{"formula": "MgZrS2", "sg": "P63/mmc", "xc": "r²SCAN", "hole effective mass mh* harmonically averaged over directions [mₑ]": 0.409, "polycrystalline shear modulus in the Voigt-Reuss-Hill approximation [GPa]": 70.69, "VRH Young's modulus [GPa]": 174.4, "stiffness matrix element C11 [GPa]": 191.2, "stiffness matrix element C12 [GPa]": 56.36}
{"formula": "pyrite-type GeN2", "xc": "MGGAC", "remark": "doubtful", "hole effective mass mh* harmonically averaged over directions [mₑ]": 0.507}
{"formula": "monoclinic C6H3Br3", "sg": "C2/c, monoclinic", "xc": "r²SCAN+D3(BJ)+SOC", "hole effective mass mh* harmonically averaged over directions [mₑ]": 1.575}
{"formula": "tetragonal CS2 (carbon bisulfide)", "sg": "P42/mnm, tetragonal", "case": "at 6 GPa", "xc": "rVV10", "remark": "doubtful", "hole effective mass mh* harmonically averaged over directions [mₑ]": 0.578}